Simulation summary

crystal & symmetry & case & functional & remark & result \\
\hline
Zn2PCl & P-4m2 & on the lattice of Ni2PCl & DFT (PBE) & - & average nearest-neighbor distance ⟨dNN⟩ 2.235 Å; avg. NN distance at the Zn site (4 neighbors) 2.266 Å \\
vanadium disulfide (VS₂) & - & atomically thin sheet, both in-plane lattice constants changed by +2% & DFT (PBE) & - & average nearest-neighbor distance ⟨dNN⟩ 2.390 Å; geometric thickness (center to center of the outermost atoms) 2.961 Å; shortest center-to-vertex distance in the V coordination polyhedron 2.390 Å; maximum distance from V to its first-shell neighbors 2.390 Å \\
AgGaSeS & I212121 & -3% biaxial strain in the (001) plane, other dimensions held & DFT (r2SCAN) & - & average nearest-neighbor distance ⟨dNN⟩ 2.342 Å; shortest center-to-vertex distance in the S coordination polyhedron 2.266 Å; maximum distance from S to its first-shell neighbors 2.468 Å \\
orthorhombic Ga₁₀Ni₂ScY & Pmmm & under +3% shear between [100] and [001] & DFT (LDA) & - & average nearest-neighbor distance ⟨dNN⟩ 2.531 Å; shortest center-to-vertex distance in the Sc coordination polyhedron 2.815 Å; maximum distance from Sc to its first-shell neighbors 2.912 Å \\
trigonal InScYN₃ & P3m1 & under +3.6% shear between [112̄0] and [0001] & DFT (PBE) & - & average nearest-neighbor distance ⟨dNN⟩ 2.298 Å; shortest center-to-vertex distance in the N coordination polyhedron 2.255 Å; maximum distance from N to its first-shell neighbors 2.458 Å \\
trigonal PdRb₂C₂ & P3̄m1 & +1.5% biaxial strain in (0001), no Poisson relaxation & DFT (PBE) & - & average nearest-neighbor distance ⟨dNN⟩ 2.209 Å; shortest center-to-vertex distance in the C coordination polyhedron 1.274 Å; maximum distance from C to its first-shell neighbors 1.274 Å \\
Zr3TiO8 & Amm2 & -1.5% uniaxial strain along [100], other dimensions held & DFT (PBE) & - & average nearest-neighbor distance ⟨dNN⟩ 2.006 Å; shortest center-to-vertex distance in the O coordination polyhedron 1.939 Å; maximum distance from O to its first-shell neighbors 2.087 Å \\
Ni2OSI2 & Pmm2 & +1.2% shear strain between [010] and [001] & rev-vdW-DF2 & - & average nearest-neighbor distance ⟨dNN⟩ 2.349 Å; shortest center-to-vertex distance in the S coordination polyhedron 2.243 Å; maximum distance from S to its first-shell neighbors 2.352 Å \\
monoclinic VNbO₅ & Cm & +1.6% biaxial strain in (001), no Poisson relaxation & DFT (PBEsol) & - & average nearest-neighbor distance ⟨dNN⟩ 1.780 Å; shortest center-to-vertex distance in the Nb coordination polyhedron 1.788 Å; maximum distance from Nb to its first-shell neighbors 2.194 Å \\
NbRu & P-6m2 & on the lattice of NbCu & DFT (PBEsol) & - & average nearest-neighbor distance ⟨dNN⟩ 2.726 Å; avg. NN distance at the Ru site (12 neighbors) 2.758 Å \\
cubic Hg₃Na & Pm3̄m & at the lattice parameters of NaPb₃ & DFT (PBEsol) & - & average nearest-neighbor distance ⟨dNN⟩ 3.430 Å; avg. NN distance at the Hg site (12 neighbors) 3.430 Å \\
orthorhombic Cd₃SeTe₂ & Imm2 & +1.5% biaxial strain in (010), no Poisson relaxation & DFT (r2SCAN) & - & average nearest-neighbor distance ⟨dNN⟩ 2.749 Å; shortest center-to-vertex distance in the Se coordination polyhedron 2.685 Å; maximum distance from Se to its first-shell neighbors 2.730 Å \\
orthorhombic NbTaB₂ & Amm2 & under +0.75% shear between [001] and [100] & DFT (PBEsol) & - & average nearest-neighbor distance ⟨dNN⟩ 2.129 Å; shortest center-to-vertex distance in the Nb coordination polyhedron 2.386 Å; maximum distance from Nb to its first-shell neighbors 2.557 Å \\
rhombohedral GeBi₂Te₄ & R3m & +3% biaxial strain in (0001), no Poisson relaxation & rVV10 & - & average nearest-neighbor distance ⟨dNN⟩ 3.116 Å; shortest center-to-vertex distance in the Ge coordination polyhedron 2.956 Å; maximum distance from Ge to its first-shell neighbors 2.956 Å \\
tetragonal Ga₂HfCo₂ & I4/mmm & +2% [001] uniaxial strain, lateral dimensions fixed & DFT (PBEsol) & - & average nearest-neighbor distance ⟨dNN⟩ 2.428 Å; shortest center-to-vertex distance in the Hf coordination polyhedron 2.962 Å; maximum distance from Hf to its first-shell neighbors 3.117 Å \\
monoclinic AlGa₂As₂Sb & Cm & -2.25% [001] uniaxial strain, lateral dimensions fixed & DFT (PBE) & - & average nearest-neighbor distance ⟨dNN⟩ 2.497 Å; shortest center-to-vertex distance in the Ga coordination polyhedron 2.477 Å; maximum distance from Ga to its first-shell neighbors 2.653 Å \\
Na2MnZnAs2 & P-4m2 & on the lattice of Na2MnZnSb2 & DFT (PBE) & - & average nearest-neighbor distance ⟨dNN⟩ 2.872 Å; avg. NN distance at the As site (4 neighbors) 2.657 Å \\
trigonal Ga₂InAs₃ & P3m1 & at the lattice parameters of InGa₂P₃ & DFT (PBEsol) & - & average nearest-neighbor distance ⟨dNN⟩ 2.386 Å; avg. NN distance at the As site (4 neighbors) 2.421 Å \\
Re₂WS₆ & - & atomically thin sheet & DFT (PBEsol) & - & average nearest-neighbor distance ⟨dNN⟩ 2.392 Å; geometric thickness (center to center of the outermost atoms) 3.215 Å; lattice constant a 5.334 Å; avg. NN distance at the Re site (6 neighbors) 2.390 Å \\
Ti2Pt2S4Te3Se & - & sheet & DFT (PBEsol) & - & average nearest-neighbor distance ⟨dNN⟩ 2.435 Å; geometric thickness (center to center of the outermost atoms) 3.681 Å; lattice constant a 6.985 Å; cell length b 11.90 Å; avg. NN distance at the Ti site (6 neighbors) 2.599 Å \\
monoclinic CuAuZr₂Hf₂ & C2/m & -4.5% biaxial strain in (010), no Poisson relaxation & DFT (PBEsol) & - & average nearest-neighbor distance ⟨dNN⟩ 2.775 Å; shortest center-to-vertex distance in the Zr coordination polyhedron 2.754 Å; maximum distance from Zr to its first-shell neighbors 3.208 Å \\
tetragonal LiBGeO₄ & I4̄ & under +1.5% shear between [110] and [001] & DFT (PBE) & - & average nearest-neighbor distance ⟨dNN⟩ 1.601 Å; shortest center-to-vertex distance in the B coordination polyhedron 1.481 Å; maximum distance from B to its first-shell neighbors 1.489 Å \\
tetragonal Ga₂NiRu & P4/mmm & under +3% shear between [100] and [001] & DFT (LDA) & - & average nearest-neighbor distance ⟨dNN⟩ 2.489 Å; shortest center-to-vertex distance in the Ni coordination polyhedron 2.476 Å; maximum distance from Ni to its first-shell neighbors 2.971 Å \\
In2GaAlAs4 & Pmm2 & +2.4% shear strain between [100] and [001] & DFT (PBE) & - & average nearest-neighbor distance ⟨dNN⟩ 2.537 Å; shortest center-to-vertex distance in the Ga coordination polyhedron 2.509 Å; maximum distance from Ga to its first-shell neighbors 2.536 Å \\
monoclinic AsGaSe₂Te & Cm & at the lattice parameters of SbGaSe₂Te & rev-vdW-DF2 & - & average nearest-neighbor distance ⟨dNN⟩ 2.665 Å; avg. NN distance at the As site (6 neighbors) 2.866 Å \\
Ba2TiNbO6 & P4/mmm & +2% uniaxial strain along [100], other dimensions held & DFT (PBE) & - & average nearest-neighbor distance ⟨dNN⟩ 2.205 Å; shortest center-to-vertex distance in the Ti coordination polyhedron 2.043 Å; maximum distance from Ti to its first-shell neighbors 2.084 Å \\
orthorhombic GeSiO₄ & C222₁ & -1% [001] uniaxial strain & DFT (PBE) & doubtful & average nearest-neighbor distance ⟨dNN⟩ 1.655 Å \\
Si₂AsP & - & atomically thin sheet, both in-plane lattice constants changed by +1% & DFT (PBE) & - & average nearest-neighbor distance ⟨dNN⟩ 2.324 Å; geometric thickness (center to center of the outermost atoms) 4.728 Å; shortest center-to-vertex distance in the P coordination polyhedron 2.279 Å; maximum distance from P to its first-shell neighbors 2.321 Å \\
tetragonal SiHfO₄ & P4/nbm & - & DFT (PBEsol) & - & average nearest-neighbor distance ⟨dNN⟩ 1.756 Å; lattice constant a 5.027 Å; unit-cell edge length c 4.503 Å; avg. NN distance at the Si site (6 neighbors) 1.968 Å \\
Ti2SnGeO8 & Cmm2 & on the lattice of Hf2SnGeO8 & DFT (PBEsol) & - & average nearest-neighbor distance ⟨dNN⟩ 1.975 Å; avg. NN distance at the Ti site (6 neighbors) 2.019 Å \\
orthorhombic AlGaTi₂ & Pmm2 & +3% [100] uniaxial strain, lateral dimensions fixed & DFT (LDA) & - & average nearest-neighbor distance ⟨dNN⟩ 2.754 Å; shortest center-to-vertex distance in the Ti coordination polyhedron 2.746 Å; maximum distance from Ti to its first-shell neighbors 2.845 Å \\
trigonal Co₂NiSiGe & P3m1 & under +6.75% shear between [112̄0] and [0001] & DFT (PBEsol) & - & average nearest-neighbor distance ⟨dNN⟩ 2.313 Å; shortest center-to-vertex distance in the Co coordination polyhedron 2.182 Å; maximum distance from Co to its first-shell neighbors 2.594 Å \\